DFT results

Task: estimate the HSE06 + spin-orbit coupling result for Zn0.25Cd0.75S0.5Te0.5/AlAsSb (Sb fraction 0.6875) on a (110) InAs substrate (remark: this method failed a lab check: barrier for electrons).
Answer: CBO (second layer − the first layer) 0.809 eV

Q: What does HSE06 + spin-orbit coupling give for ZnSeTe (Te fraction 0.5625)/MgSe on a (001) MgSe substrate?
A: The CBO (second layer − the first layer) is 0.125 eV, the VBO (first layer − the second layer) is 1.55 eV, the calculated energy gap of the first layer is 1.85 eV and the calculated energy gap of the second layer is 3.52 eV.

Task: estimate the HSE06 + spin-orbit coupling result for In0.5Al0.375Ga0.125As/InGaAs (In fraction 0.375) on a (001) InP substrate.
Answer: CBO (second layer − the first layer) -0.347 eV, VBO (first layer − the second layer) -0.246 eV, calculated energy gap of the first layer 1.19 eV and calculated energy gap of the second layer 0.602 eV

Q: What does HSE06 + spin-orbit coupling give for AlGaP (Al fraction 0.3125)/AlAsP (P fraction 0.6875) on a (001) Al0.5625Ga0.4375P substrate?
A: The CBO (second layer − the first layer) is -0.384 eV, the VBO (first layer − the second layer) is 0.135 eV, the calculated energy gap of the first layer is 2.22 eV and the calculated energy gap of the second layer is 1.97 eV.

Q: What does HSE06 + spin-orbit coupling give for Ge/AlPSb (Sb fraction 0.25) on a (110) GaAs substrate (remark: this method failed a lab check: barrier for electrons)?
A: The CBO (second layer − the first layer) is -0.216 eV.

Task: estimate the HSE06 + spin-orbit coupling result for SiGe (Ge fraction 0.65625)/SiSn (Sn fraction 0.09375) on a (001) Si substrate.
Answer: CBO (second layer − the first layer) -0.270 eV, calculated energy gap of the first layer 0.668 eV and calculated energy gap of the second layer 0.693 eV

Q: What does HSE06 + spin-orbit coupling give for InGaSb (In fraction 0.125)/Al0.3125Ga0.6875As0.375Sb0.625 on a (001) InAs substrate?
A: The CBO (second layer − the first layer) is 0.0246 eV, the VBO (first layer − the second layer) is 0.298 eV, the calculated energy gap of the first layer is 0.468 eV and the calculated energy gap of the second layer is 0.790 eV.

Task: estimate the HSE06 + spin-orbit coupling result for ZnCdSe (Zn fraction 0.375)/Hg0.3125Cd0.5625Mg0.125S on a (001) Zn0.625Cd0.375Se substrate.
Answer: CBO (second layer − the first layer) -0.360 eV, VBO (first layer − the second layer) 0.442 eV, calculated energy gap of the first layer 1.60 eV and calculated energy gap of the second layer 1.68 eV

Q: What does HSE06 + spin-orbit coupling give for ZnCdSe (Zn fraction 0.375)/Cd0.6875Mg0.3125S0.3125Se0.6875 on a (001) GaSb substrate?
A: The CBO (second layer − the first layer) is 0.186 eV, the VBO (first layer − the second layer) is 0.362 eV, the calculated energy gap of the first layer is 1.49 eV and the calculated energy gap of the second layer is 2.03 eV.

Task: estimate the HSE06 + spin-orbit coupling result for GaAs/ZnCdS (Zn fraction 0.5625) on a (110) Ge substrate (remark: this method failed a lab check: barrier for electrons).
Answer: CBO (second layer − the first layer) -0.240 eV

Task: estimate the HSE06 + spin-orbit coupling result for InAlN (In fraction 0.375)/GaN on a (10−10) ZnO substrate.
Answer: CBO (second layer − the first layer) 0.258 eV, calculated energy gap of the first layer 2.91 eV and calculated energy gap of the second layer 3.05 eV

Q: What does HSE06 + spin-orbit coupling give for In0.5Ga0.5As0.125Sb0.875/In0.9375Al0.0625Sb on In0.5625Al0.4375Sb(001) (remark: a layer has next to no gap)?
A: The CBO (second layer − the first layer) is 0.271 eV, the VBO (first layer − the second layer) is -0.0357 eV, the calculated energy gap of the first layer is -0.00297 eV and the calculated energy gap of the second layer is 0.232 eV.

Task: estimate the a dielectric-dependent hybrid + spin-orbit coupling result for YSc0.25In0.75O3/Na0.5Ag0.5TaO3 on a (001) Sr0.5Pb0.5TiO3 substrate (remark: this method failed a lab check: barrier for electrons).
Answer: CBO (second layer − the first layer) -1.77 eV

Q: What does HSE06 + spin-orbit coupling give for MgS/Zn0.625Cd0.375S0.625Se0.375 on a (110) Zn0.875Mg0.125Se substrate?
A: The CBO (second layer − the first layer) is -0.970 eV, the VBO (first layer − the second layer) is -1.22 eV, the calculated energy gap of the first layer is 4.47 eV and the calculated energy gap of the second layer is 2.28 eV.

Task: estimate the HSE06 + spin-orbit coupling result for In0.1875Al0.25Ga0.5625As0.375P0.625/GaAs on GaAs(001).
Answer: CBO (second layer − the first layer) -0.283 eV, VBO (first layer − the second layer) -0.384 eV, calculated energy gap of the first layer 1.97 eV and calculated energy gap of the second layer 1.30 eV

Task: estimate the HSE06 + spin-orbit coupling result for GaAs0.6875Sb0.3125/AlAs on GaAs(001).
Answer: CBO (second layer − the first layer) -0.00422 eV, VBO (first layer − the second layer) 1.07 eV, calculated energy gap of the first layer 0.909 eV and calculated energy gap of the second layer 1.97 eV

Task: estimate the HSE06 + spin-orbit coupling result for InGaN (In fraction 0.25)/In0.3125Al0.375Ga0.3125N on a (0001) Mg0.3125Zn0.6875O substrate.
Answer: CBO (second layer − the first layer) 0.282 eV, calculated energy gap of the first layer 2.29 eV and calculated energy gap of the second layer 2.69 eV

Task: estimate the HSE06 + spin-orbit coupling result for InGaAs (In fraction 0.125)/GaAsSb (Sb fraction 0.125) on a (001) GaAs substrate.
Answer: CBO (second layer − the first layer) 0.115 eV, VBO (first layer − the second layer) -0.148 eV, calculated energy gap of the first layer 1.09 eV and calculated energy gap of the second layer 1.06 eV

Q: What does HSE06 + spin-orbit coupling give for InP/InGaAs (In fraction 0.5625) on a (110) In0.5Al0.5As substrate?
A: The CBO (second layer − the first layer) is -0.318 eV, the VBO (first layer − the second layer) is -0.458 eV, the calculated energy gap of the first layer is 1.39 eV and the calculated energy gap of the second layer is 0.615 eV.

Q: What does HSE06 + spin-orbit coupling give for Ge/Si0.28125Ge0.71875 on Si0.90625Ge0.09375(001)?
A: The CBO (second layer − the first layer) is -0.134 eV, the VBO (first layer − the second layer) is 0.305 eV, the calculated energy gap of the first layer is 0.504 eV and the calculated energy gap of the second layer is 0.675 eV.

Q: What does HSE06 + spin-orbit coupling give for InAlP (In fraction 0.625)/InAlP (In fraction 0.3125) on a (001) In0.3125Al0.6875P substrate?
A: The CBO (second layer − the first layer) is -0.154 eV, the VBO (first layer − the second layer) is 0.245 eV, the calculated energy gap of the first layer is 2.10 eV and the calculated energy gap of the second layer is 2.19 eV.

Q: What does HSE06 + spin-orbit coupling give for ZnCdSe (Zn fraction 0.5625)/Zn0.4375Cd0.3125Mg0.25S0.1875Se0.8125 on a (001) Zn0.625Cd0.375Se substrate?
A: The CBO (second layer − the first layer) is 0.214 eV, the VBO (first layer − the second layer) is 0.295 eV, the calculated energy gap of the first layer is 1.80 eV and the calculated energy gap of the second layer is 2.31 eV.

Q: What does HSE06 + spin-orbit coupling give for In0.375Al0.4375Ga0.1875As/In0.625Al0.375P0.6875Sb0.3125 on a (001) InP substrate?
A: The CBO (second layer − the first layer) is 0.271 eV, the VBO (first layer − the second layer) is -0.232 eV, the calculated energy gap of the first layer is 1.28 eV and the calculated energy gap of the second layer is 1.32 eV.

Q: What does HSE06 + spin-orbit coupling give for GaAs/Al0.125Ga0.875As0.5625P0.4375 on GaAs(001)?
A: The CBO (second layer − the first layer) is 0.276 eV, the VBO (first layer − the second layer) is 0.199 eV, the calculated energy gap of the first layer is 1.30 eV and the calculated energy gap of the second layer is 1.78 eV.